Calculated properties

1. CsGaSb4Si2Se12 in I-42d: HSE06 hybrid DFT computed band-gap energy 2.95 eV
2. potassium bismuthate (KBiO$_3$) in R$\bar{3}$: DD-r²SCANH with spin-orbit coupling computed band-gap energy 3.75 eV [expt.: KBiO3 (phase not stated): band gap 2.04 eV]
3. TlCa$_2$V$_3$O$_{10}$ in P2$_1$/m: HSE06 hybrid DFT computed band-gap energy 4.12 eV
4. CaLaInSnO$_6$ in Pc: HSE06 hybrid DFT computed band-gap energy 4.29 eV